First-principles data

HISS+SOC run on Sn2GeTeSe3 [Cm] (remark: doubtful: it relaxed to a cell whose proportions differ from the given one's by over 8%) finished: calculated VBM–CBM gap = 0.25 eV
r²SCAN run on La4Y4Sn3GeO2 [Amm2] finished: ΔEf = -1.59 eV per atom
r²SCAN run on AlB2-type niobium diboride, In at the Nb position (In_Nb), site fraction 1/8 finished: mean density of states in a window of roughly ±0.4 eV centred on EF = 0.342 states/eV per atom
r²SCAN run on In2Ga3As2Sb3(1 0 0) surface [Imm2], 8.6 Å thick finished: electron affinity = 4.08 eV
r²SCAN run on ZrVAg(1 0 0) surface [P4/nmm], 10.7 Å thick finished: mean density of states in a window of roughly ±0.2 eV centred on EF = 1.009 states/eV per atom
SCAN run on Fe6SiSnGe [P-6] finished: cell volume per atom = 12.9 Å³ per atom
r²SCAN run on HfZr5N5 [P-1], Mo at the Zr position (Mo_Zr) (site 3 of 3), site fraction 1/15 finished: mean density of states in a window of roughly ±0.4 eV centred on EF = 0.370 states/eV per atom
mBEEF run on SrMnIrP2 [I-4m2], (100) surface, 7.9 Å film (remark: doubtful) finished: work function φ = 3.88 eV
LDA run on LaZr2Sn [Cmcm] (remark: doubtful: it includes the strain energy of another functional's geometry) finished: ΔEf = -0.45 eV per atom
rev-vdW-DF2 run on ZrPdIn2 [P4/mmm], neutral interstitial In (In_i), 32-atom supercell finished: mean density of states in a window of roughly ±0.4 eV centred on EF = 0.461 states/eV per atom
HSE06 run on rutile lead dioxide, C at the O position (C_O), 3.12% C-doped finished: calculated gap between the highest occupied and lowest unoccupied levels = 0.139 eV
rev-vdW-DF2 run on TiPtTe4 [P-3m1], Sb at the Pt position (Sb_Pt), site fraction 1/4 (remark: doubtful: it includes the strain energy of another functional's geometry) finished: substitutional energy = 1.36 eV
r²SCAN run on LiFeSn2O6 [C2/c], Ru substituting for Fe, 1 in 4 (remark: not the ground state) finished: unit cell dimension a = 11.47 Å, unit-cell parameter b = 7.659 Å, cell parameter along the c axis = 5.952 Å, mean distance between the dopant and its 6 nearest neighbours = 2.063 Å, volume change per atom = 0.442 %
r²SCAN run on AuZn5 [P21/m], (010) surface, 12.0 Å film finished: average nearest-neighbor distance = 2.590 Å, vertical distance between the film's topmost and bottommost nuclei = 10.58 Å, separation of the closest pair of atoms = 2.542 Å
HSEsol run on Y3Te2S2 [C2/m], (001) surface, 14.4 Å film finished: mean density of states in a window of roughly ±0.2 eV centred on EF = 0.226 states/eV per atom
LDA run on Rb2TcCl2Br4 [I4/mmm], (101) surface, 17.5 Å film finished: mean density of states in a window of roughly ±0.2 eV centred on EF = 1.132 states/eV per atom
HISS run on LaMnSbO6 [P312], neutral interstitial O (O_i), 27-atom supercell finished: calculated largest energy gap near the Fermi level = 4.173 eV, calculated gap between the highest occupied and lowest unoccupied levels = 4.173 eV, total spin magnetic moment of the cell = 9 μB, highest spin magnetic moment among all atomic sites = 2.773 μB
HISS run on TaZn2Ga4 [I4/mmm], neutral Ta vacancy, 28-atom cell finished: mean density of states in a window of roughly ±0.4 eV centred on EF = 0.160 states/eV per atom
MACE-MPA-0 (machine-learned potential) run on arsenic triselenide (As2Se3) [C2/m], W at the As position (W_As) (3-fold site), site fraction 1/12 (remark: doubtful: it includes the strain energy of another functional's geometry) finished: substitutional energy = 0.79 eV
r²SCAN+rVV10 run on CoTeI [P21/m] finished: unit cell dimension a = 6.287 Å, unit-cell parameter b = 3.742 Å, cell parameter along the c axis = 6.657 Å, density ρ = 6.649 g/cm³, average nearest-neighbor distance = 2.556 Å, conventional-cell β = 91.54 degrees
r²SCAN run on Pt2Cu [P3m1], neutral Pt vacancy (site 1 of 4), 36-atom cell finished: mean radial displacement of the defect's first coordination shell (positive outward) = -0.044 Å, largest atomic shift in the host crystal = 0.064 Å
HSE06 run on ordered W0.75Mo0.25C, (100)-oriented film, ~7 Å thick ({11-20} of the parent hexagonal lattice) (remark: doubtful) finished: mean density of states in a window of roughly ±0.2 eV centred on EF = 0.247 states/eV per atom
r²SCAN run on HfCoIn5 [P4/mmm], Cd at the In position (Cd_In) (12-fold site), site fraction 1/20 finished: substitutional energy = -0.23 eV
PBEsol run on MoRu2(1 1 0) surface [C2/m], 7.8 Å thick finished: work function φ = 4.18 eV
PBEsol run on ZrTa2AlC2 [P63/mmc], Nb at the Zr position (Nb_Zr), site fraction 1/8 finished: mean density of states in a window of roughly ±0.4 eV centred on EF = 0.289 states/eV per atom
BLYP run on CdHgZnS3 [P21], Sn at the Hg position (Sn_Hg), site fraction 1/6 finished: calculated largest energy gap near the Fermi level = 0.579 eV, calculated gap between the highest occupied and lowest unoccupied levels = 0.579 eV
HSE06 run on Hf3Ta2NbC6 [P-1], neutral O interstitial (O_i), 24-atom supercell finished: mean density of states in a window of roughly ±0.4 eV centred on EF = 0.208 states/eV per atom
PBEsol run on HfCoNiGa [F-43m], Al substituting for Ga, 1 in 8 finished: substitutional energy = -0.29 eV
MACE-MPA-0 (machine-learned potential) run on Be2HgZnS4(0 1 0) surface [Cm], 3.7 Å thick finished: surface energy per unit area = 0.19 J/m^2
SOGGA run on NbAu4(1 0 1) surface [I4/mmm], 8.6 Å thick finished: mean density of states in a window of roughly ±0.2 eV centred on EF = 0.532 states/eV per atom
PBEsol run on CdPd3O4 [Pm-3n] finished: mean density of states in a window of roughly ±0.4 eV centred on EF = 0.201 states/eV per atom
PBEsol run on Ru2Co [P-3m1] finished: magnetic moment per atom = 0.28 Bohr magnetons per atom